Simulation summary

PBEsol run on BaBi2O6 in P-31m (remark: doubtful) finished: hole effective mass mh* harmonically averaged over directions = 3.990 m₀
PBEsol run on NbTi3C2Si2 in Pmm2 finished: average volume per atom = 13.5 Å³/atom
sX-LDA run on Mg2GeO4 in Imma finished: calculated direct band gap = 4.821 eV [experiment: Mg2GeO4 (spinel, Fd-3m): optical gap = 5.1 eV (film, spectroscopic ellipsometry)]
HSE06 run on TiMo2Si2C5 in R3m finished: calculated band-gap energy = 0.00 eV
DD-RSH-CAM run on Ga2STe2 in Cm finished: calculated band-gap energy = 2.61 eV
PET-OMAD-S (machine-learned potential) run on Pb3P4 in P-43m finished: polycrystalline longitudinal elastic wave velocity vl = 2.363 km s⁻¹, polycrystalline shear wave velocity = 1.402 km s⁻¹, θD from elastic constants = 156.4 K
rev-vdW-DF2 run on Si2C3 in C2/m finished: E_f = 0.56 eV/atom
PBEsol run on Ga4NP3 in Pmm2 finished: electronic density of states near the Fermi level (within about 0.2 eV) = 0.015 states/eV per atom
r2SCAN run on SrPt2Hg3 in P6/mmm finished: elastic constant C33 = 177.3 GPa, elastic constant C44 = 31.96 GPa, Voigt-Reuss-Hill Poisson ratio ν_VRH = 0.378, polycrystalline longitudinal elastic wave velocity vl = 3.008 km s⁻¹, polycrystalline shear wave velocity = 1.334 km s⁻¹, θD from elastic constants = 158.4 K
PET-OMAD-S (machine-learned potential) run on Mg4S2SeTe in Cm finished: softest optical mode frequency at q = 0 (negative if unstable) = 80.34 cm-1
PBEsol run on CdCN2 in I-42d (remark: doubtful) finished: c-axis phonon thermal conductivity κph at T = 300 K = 2.399 W/m·K
MACE-MPA-0 (machine-learned potential) run on SrRhGa in P4/nmm, +0.75% biaxial strain in the (001) plane finished: softest optical mode frequency at q = 0 (negative if unstable) = 85.71 cm-1